{"formula": "SnYLuC", "sg": "P6₃mc", "xc": "a learned potential, quasi-harmonic to first order, on a structure that the potential relaxed and DFT didn't", "α_L (directional avg., 300 K, ML potential) [ppm/°C]": 9.0, "average linear CTE (300–1000 K, MLIP) [ppm/°C]": 9.6, "mean Grüneisen constant at 300 K using a machine-learned force field": 1.39, "thermal pressure coefficient at 300 K from a machine-learning potential [MPa/K]": 2.42, "α_a(300 K) from a machine-learned interatomic potential [ppm/°C]": 10.6, "α_b (300 K, MLIP) [ppm/°C]": 10.6}